Formula  Symmetry  System  Theory  Remark  Result
Li atom inserted into amorphous Ta75Si25  -  relaxed from the largest voids, mean over sites  RPBE on r2SCAN geometries  not checked against measurements; a learned potential made the glass  solution energy referenced to bulk Li 1.37 eV
RuSi (ruthenium monosilicide)  Pm-3m  substitutional Sn on the Ru site, rich limits set by the pure elements or spontaneous vacancies, ignoring other compounds  RPBE on r2SCAN geometries  not checked against measurements; may not be converged with the cell's size  defect formation energy of dissolved Sn, Ru-rich chemical potentials, bulk Sn reference 4.98 eV; defect formation energy of dissolved Sn, Si-rich chemical potentials, bulk Sn reference 4.51 eV
NiSi2 (nickel disilicide)  Fm-3m  substitutional Os on the Ni site, rich limits set by the pure elements or spontaneous vacancies, ignoring other compounds  optB86b-vdW on r2SCAN geometries  not checked against measurements  defect formation energy of dissolved Os, Ni-rich chemical potentials, bulk Os reference -0.02 eV; defect formation energy of dissolved Os, Si-rich chemical potentials, bulk Os reference -1.00 eV
MoN  Pnma  O trapped at a vacancy of N, O next to 6 Mo and 3 N, including the vacancy's formation, O taken from H2O with release of H2, removed N referred to the pure element  PBEsol on rescaled r2SCAN geometries  not checked against measurements; the defect's cell may have distorted, which slightly raises its energy  solution energy E_sol excluding zero-point energy 2.04 eV; impurity solution energy after r2SCAN zero-point correction 1.81 eV
a-TiO2  -  one N2 molecule, at one cell's lowest site, centred 2.51 Å from the nearest atom of the undisturbed glass, closest contact N to O 2.66 Å  r2SCAN+rVV10  not checked against measurements; a learned potential made the glass  gas insertion energy E_ins (w.r.t. the free gas, negative for binding) 0.32 eV; ZPE term in the dissolution energy 0.05 eV
P atom inserted into amorphous TiB2  -  relaxed from the largest voids, mean over sites  RPBE on r2SCAN geometries  not checked against measurements; a learned potential made the glass; the glass settled further at some sites; an estimate, as the glass settled further at some sites  solution energy referenced to bulk P -0.02 eV
a-Nb2O5  -  one Kr atom, at one cell's lowest site, centred 2.92 Å from the nearest atom of the undisturbed glass, closest contact Kr to O 3.17 Å  PBE0-D3(BJ) on r2SCAN+rVV10 geometries  not checked against measurements; a learned potential made the glass; bonds of the glass change  gas insertion energy E_ins (w.r.t. the free gas, negative for binding) -0.23 eV
Y atom inserted into amorphous Ti42Si8N50  -  relaxed from the largest voids, mean over sites  r2SCAN meta-GGA  not checked against measurements; a learned potential made the glass; the glass settled further at some sites  solution energy referenced to bulk Y -1.60 eV